## baddeleyite-type HfO₂, Si_Hf–Cuᵢ complex, charge +2, spin 1/2, about C1 symmetry, nucleus: O with 1 Si at 1.80 Å, 1 Cu at 1.96 Å and 2 Hf at 2.26 to 2.31 Å, 1.96 Å from the atom with the most spin
r²SCAN on HSE06 geometries results
e²qQ/h for ¹⁷O: 5.02 MHz
∫(ρ↑ − ρ↓) dV over the atom's Voronoi cell: 0.098 electrons